Calculated properties

formula & symmetry & case & theory & isotropic shear modulus μ (Hill approximation) [GPa] & E_Hill [GPa] & c11 [GPa] & c12 [GPa] & c13 [GPa] & c33 [GPa] \\
\hline
AlScCu₂O₄ & R3̄m & superlattice period 1 + 1 & MACE-MPA-0+D3(BJ) (machine-learned potential) & 54.10 & 144.7 & 214.2 & 79.61 & 98.93 & 423.7 \\
NiFeGe₂ & P6/mmm & superlattice period 1 + 1 & PET-OMat-S (machine-learned potential) & 66.77 & 171.0 & 233.7 & 111.1 & 60.77 & 239.2 \\